{"compound": "non-crystalline In-Ga oxide of metal composition In:Ga = 3:1", "system": "Ga atom (bonded to 5 O; 3.42 Å from the defect) at interstitial H (charge -1; as H on metal; nearest metals Ga at 1.5 Å, In at 2.3 Å, In at 2.5 Å, In at 3.3 Å and Ga at 3.4 Å)", "method": "HSE06 on r2SCAN geometries", "remark": "such values missed their lab check; a learned potential made the glass; usually not the lowest form at this charge; includes a lasting rearrangement of the glass", "⁷¹Ga NMR quadrupolar coupling parameter C_Q [MHz]": 15.5}
{"compound": "a single Ru adatom on Mo(110) with Cr in a quarter of its top layer", "method": "transition-state theory on PBEsol", "remark": "not checked against measurements; the added element's arrangement is assumed", "hopping rate per path in the easiest direction at 25 °C [s⁻¹]": 2.6e-07, "hopping rate per path in the easiest direction at 100 °C [s⁻¹]": 0.0016, "hopping rate per path in the easiest direction at 250 °C [s⁻¹]": 35, "hopping rate per path in the easiest direction at 400 °C [s⁻¹]": 8800}
{"compound": "gaseous GeHMeCl2", "system": "name: dichloro(methyl)germane", "method": "B2GP-PLYP-D3(BJ)//ωB97X-D3(BJ)", "remark": "not checked against measurements", "vertical ionization energy [eV]": 10.97, "adiabatic IE [eV]": 10.56, "EA_ad [eV]": 0.72, "vertical photodetachment energy of the anion [eV]": 2.77}
{"compound": "β phase of the clean GaAs(001)-c(4×4) surface", "system": "reaction SiH4(g) → SiH3* + H* (dissociative adsorption) at the two atoms of one dimer (bare As and bare As), central member of a block of dimers, supercell area 1.28 nm²", "method": "r2SCAN+rVV10", "remark": "not checked against measurements", "adsorption energy prior to reaction, negative for binding [eV]": -0.25}
{"compound": "boron nitride (BN)", "space_group": "No. 216", "system": "oxygen on a nitrogen site at a coherent twin boundary (CTB) on (111), twinned by rotation, not reflection, net charge +1", "method": "PBEsol on r2SCAN geometries", "remark": "not checked against measurements", "dopant segregation energy at the site closest to the fault plane, taken from the side of the polar fault with the lower dopant energy, negative values meaning segregation is favored [eV]": -0.025}
{"compound": "elemental silicon (Si)", "space_group": "No. 227", "system": "30° Shockley partial dislocation with an N interstitial, Burgers vector 1/6⟨112⟩, line along ⟨110⟩, glide plane (111), core structure: glide set, with its core atoms paired along the line, one defect per 15.4 Å of line", "method": "HSE06 on r2SCAN geometries", "remark": "the same calculation in r2SCAN missed its lab check", "dislocation binding energy for a Fermi level 0.16 eV above the valence band maximum, positive if attractive [eV]": 1.22, "dislocation binding energy for a Fermi level 1.11 eV above the valence band maximum, positive if attractive [eV]": 1.39}
{"compound": "α-PbO₂-type polymorph of TiO₂ with 1 substitutional S (O site) per 8 TiO₂ units", "system": "zero-stress equilibrium geometry, P1 symmetry", "method": "r2SCAN+rVV10", "remark": "not checked against measurements; functionals give different forms of the α-PbO2-type cell; the α-PbO2-type cell's phonons weren't tested", "lattice constant along the shortest axis [Å]": 4.680, "intermediate lattice parameter [Å]": 4.920, "longest cell parameter [Å]": 5.605, "V/f.u. [Å^3]": 32.17, "maximum deviation of the atoms from their ideal crystallographic positions [Å]": 0.35}
{"compound": "bare W(110) versus amorphous Si₃N₄ with 4.3 NH₂ and 4.3 NH per nm²", "system": "initial uptake of bis(tert-butylimido)bis(dimethylamido)molybdenum after the inhibitor (dimethylamino)trimethylsilane (100 Pa; a full layer wherever it stays), partial pressure of the precursor: 10 Pa", "method": "transition-state theory on optB88-vdW//r2SCAN+rVV10 (no better than guessing on published processes)", "remark": "r2SCAN+rVV10 missed its lab check on sticking probabilities; first steps on ideal surfaces, not a film's selectivity; one patch of a glass that a learned potential made; the limits are for a further step that takes 1 s or no time; the slab has a lower form; this approach missed its lab check on selectivity; uptake on W(110) may be too low", "lower limit of log10 of the uptake-rate ratio W(110)/Si₃N₄ at 350 °C": -16.9, "upper bound on log10 of the uptake-rate ratio, W(110) to Si₃N₄, at 350 °C": -15.9}
{"compound": "the aqueous cleavage of the Si-N bond of Si(SiH3)(NH2)2-NHSiH3 (a cluster model of silicon-rich nitride) by HF2⁻", "system": "3 further explicit waters, etchant at 1 mol/L, associative path", "method": "ωB97M-V/SMD//B3LYP-D4", "remark": "this method missed its lab check; probably overstates the barrier, as another protonated group would leave first; ωB97M-V's Si-N barriers are far below those from measured etch rates", "ΔG‡ component at 25 °C from the electronic energy in vacuum [kJ/mol]": 32.7, "continuum solvation term of the activation Gibbs energy ΔG‡ at 25 °C [kJ/mol]": 33.8, "vibrational zero-point term in the activation Gibbs energy at T = 25 °C [kJ/mol]": -4.8, "thermal enthalpy term ΔH‡_therm of the Gibbs energy of activation at 25 °C [kJ/mol]": -4.5, "contribution of the entropy of activation to ΔG‡ at 25 °C (−TΔS‡) [kJ/mol]": 10.6}
{"compound": "gaseous Ta(NEt)H3", "system": "name: (ethylimido)trihydridotantalum", "method": "ωB97M-V without VV10//ωB97X-D3(BJ)", "permanent dipole moment [D]": 0.31}
{"compound": "the gas-phase dissociative electron attachment e⁻ + CF3CF2CH3 → CH3CF2CF2 + F⁻", "system": "parent molecule: 1,1,1,2,2-pentafluoropropane", "method": "ωB97M-V//ωB97X-D3(BJ)", "remark": "not checked against measurements", "thermochemical threshold Eth(0 K) [eV]": 2.09}
{"compound": "non-crystalline Ga-Zn oxide of metal composition Ga:Zn = 1:5", "system": "O atom (bonded to 1 Ga and 2 Zn; 3.29 Å from the defect) at an O vacancy holding two H (charge +2; as one H on metal and a hydroxyl; the missing O was bonded to 4 Zn; nearest metals Zn at 2.1 Å, Zn at 2.2 Å, Zn at 2.3 Å, Zn at 2.8 Å and Zn at 3.7 Å)", "method": "DFT (r2SCAN)", "remark": "not checked against measurements; a learned potential made the glass; without the cell's charged background, about 0.2 eV higher per unit of positive charge; with the core hole its sign may differ", "ΔEB(O 1s, initial state) with respect to the pristine-film O average [eV]": 0.12, "initial-state O 1s core-level binding energy shift relative to the same atom in the defect-free structure [eV]": 0.47}